## AlGa₂PAs₂ (P3m1), neutral V_Al (next to 1 As and 3 P), periodic cell with 48 atoms
DFT (r2SCAN) results
average outward relaxation of the first-neighbor shell around the defect: -0.003 Å
maximum displacement of a host atom from its unrelaxed position: 0.224 Å

## FeCoAl (P3m1), neutral Fe-on-Co antisite (8-fold site), 36-atom cell
DFT (r2SCAN) results
remark: doubtful: a reported test of magnetic order or of stability may not show what is said of it
average outward relaxation of the first-neighbor shell around the defect: 0.079 Å
maximum displacement of a host atom from its unrelaxed position: 0.177 Å

## Na₂H₄AlO₄Cl (P4/nmm), neutral Al_Na, periodic cell with 48 atoms
DFT (r2SCAN) results
remark: doubtful: the cell's symmetry or starting geometry may have kept it from a lower structure
average outward relaxation of the first-neighbor shell around the defect: -0.482 Å
maximum displacement of a host atom from its unrelaxed position: 0.672 Å

## TaHf₂Mg₃N₆ (C2/m), neutral V_Mg (site 1 of 2), periodic cell with 36 atoms
DFT (r2SCAN) results
average outward relaxation of the first-neighbor shell around the defect: 0.105 Å
maximum displacement of a host atom from its unrelaxed position: 0.121 Å

## PtFeRuV (Pmmm), neutral Vac_V, periodic cell with 32 atoms
DFT (r2SCAN) results
remark: doubtful
average outward relaxation of the first-neighbor shell around the defect: -0.025 Å
maximum displacement of a host atom from its unrelaxed position: 0.124 Å

## HfGaS (P4/nmm), neutral S-on-Ga antisite, 48-atom cell
DFT (r2SCAN) results
average outward relaxation of the first-neighbor shell around the defect: 0.020 Å
maximum displacement of a host atom from its unrelaxed position: 0.043 Å

## AlBN₂ (P4̄m2), neutral V_Al, periodic cell with 32 atoms
DFT (r2SCAN) results
average outward relaxation of the first-neighbor shell around the defect: 0.181 Å
maximum displacement of a host atom from its unrelaxed position: 0.206 Å

## Ti₃SiO₈ (Cm), neutral V_O (site 5 of 8), periodic cell with 36 atoms
DFT (r2SCAN) results
average outward relaxation of the first-neighbor shell around the defect: 0.001 Å
maximum displacement of a host atom from its unrelaxed position: 0.164 Å

## Al₃Ir₂La (Cmcm), neutral Al_La, periodic cell with 24 atoms
DFT (r2SCAN) results
average outward relaxation of the first-neighbor shell around the defect: -0.066 Å
maximum displacement of a host atom from its unrelaxed position: 0.583 Å

## FeBi₂TiO₆ (R3), neutral V_Bi (site 2 of 2), periodic cell with 30 atoms
hybrid DFT (HSE06) results
average outward relaxation of the first-neighbor shell around the defect: 0.275 Å
maximum displacement of a host atom from its unrelaxed position: 0.335 Å

## Ga₂In₄As₃Sb₃ (Pm), neutral Ga_Sb (next to 4 In), periodic cell with 24 atoms
DFT (PBEsol) results
average outward relaxation of the first-neighbor shell around the defect: -0.135 Å
maximum displacement of a host atom from its unrelaxed position: 0.182 Å

## Ga₃As₂Sb (R3), neutral Ga_As (site 1 of 2), periodic cell with 24 atoms
DFT (r2SCAN) results
average outward relaxation of the first-neighbor shell around the defect: -0.031 Å
maximum displacement of a host atom from its unrelaxed position: 0.205 Å

## MgScNi4 (F-43m), neutral Mg vacancy, 24-atom cell
DFT (r2SCAN) results
average outward relaxation of the first-neighbor shell around the defect: -0.022 Å
maximum displacement of a host atom from its unrelaxed position: 0.246 Å

## ZnCs₄As₂ (R3̄m), neutral V_Cs (4-fold site), periodic cell with 28 atoms
DFT (r2SCAN) results
average outward relaxation of the first-neighbor shell around the defect: 0.191 Å
maximum displacement of a host atom from its unrelaxed position: 0.392 Å

## RbO₈ (P4/mmm), neutral V_Rb, periodic cell with 36 atoms
r²SCAN+D3(BJ) results
average outward relaxation of the first-neighbor shell around the defect: -0.024 Å
maximum displacement of a host atom from its unrelaxed position: 0.064 Å

## ordered KTa₀.₅Nb₀.₅O₃ (Cm), neutral V_O (site 4 of 4), periodic cell with 30 atoms
DFT (r2SCAN) results
average outward relaxation of the first-neighbor shell around the defect: 0.077 Å
maximum displacement of a host atom from its unrelaxed position: 0.165 Å